First-principles data

With r2SCAN meta-GGA, we obtain for CaSnTeO6 (P312) an elastic constant C11 of 253 GPa, an elastic constant C12 of 118 GPa, an elastic constant C13 of 56.0 GPa, an elastic constant C33 of 112 GPa, an elastic constant C44 of 46.0 GPa and an elastic constant C15 of -10.3 GPa.
Calculations on LiGaSiO4 (Pna21) with r2SCAN meta-GGA yield an elastic constant C44 of 44.6 GPa, an elastic constant C55 of 27.4 GPa and an elastic constant C66 of 50.4 GPa.
With r2SCAN meta-GGA, we obtain for CuCo4GaS8 (F-43m) an elastic constant C11 of 192 GPa, an elastic constant C12 of 83.8 GPa and an elastic constant C44 of 74.3 GPa.
With r2SCAN+rVV10 and r2SCAN, we obtain for CdS (R3m) an elastic constant C11 of 86.1 GPa, an elastic constant C12 of 55.2 GPa, an elastic constant C13 of 47.7 GPa, an elastic constant C33 of 94.8 GPa, an elastic constant C44 of 13.7 GPa and an elastic constant C14 of 2.5 GPa.
With r2SCAN+rVV10 and r2SCAN, we obtain for CdZn4Te4S (Imm2) an elastic constant C11 of 92.4 GPa, an elastic constant C12 of 26.5 GPa, an elastic constant C13 of 44.8 GPa, an elastic constant C22 of 91.6 GPa, an elastic constant C23 of 44.1 GPa and an elastic constant C33 of 74.1 GPa.
Calculations on CaGeSe2 (Pm) with r2SCAN+rVV10 and r2SCAN yield an elastic constant C46 of 2.6 GPa.
With r2SCAN meta-GGA, we obtain for ErPdSb (F-43m) an elastic constant C11 of 160 GPa, an elastic constant C12 of 71.1 GPa and an elastic constant C44 of 54.2 GPa.
With r2SCAN meta-GGA, we obtain for SrZnOSe (Cmc21) an elastic constant C11 of 111 GPa, an elastic constant C12 of 53.6 GPa, an elastic constant C13 of 23.2 GPa, an elastic constant C22 of 82.6 GPa, an elastic constant C23 of 34.5 GPa and an elastic constant C33 of 146 GPa.
Calculations on CuInGeS4 (I-4) with r2SCAN meta-GGA yield an elastic constant C11 of 62.7 GPa, an elastic constant C12 of 25.9 GPa, an elastic constant C13 of 39.1 GPa, an elastic constant C33 of 64.5 GPa, an elastic constant C44 of 34.7 GPa and an elastic constant C66 of 26.1 GPa.
With r2SCAN meta-GGA, we obtain for CaZnOS (Cmc21) an elastic constant C44 of 34.1 GPa, an elastic constant C55 of 29.7 GPa and an elastic constant C66 of 43.4 GPa.
Calculations on Cd3Te2Se (Cc) with r2SCAN+rVV10 and r2SCAN yield an elastic constant C46 of -5.7 GPa.
With r2SCAN meta-GGA, we obtain for Sn3PS4F3 (R3) an elastic constant C15 of 0.1 GPa.